DFT results

CuPt-ordered InP0.5As0.5
functional: GFN1-xTB (tight binding)
volume: 27.2 Å³ per atom

LiTi3S6 (lithium titanium sulfide) (P-3m1), zirconium on the titanium site (Zr_Ti) (site 2 of 2), substituted fraction x = 1/9
functional: PBE+D3(BJ)
remark: doubtful
near-Fermi-level density of states (DOS, window half-width ≈ 0.4 eV): 0.346 states/eV per atom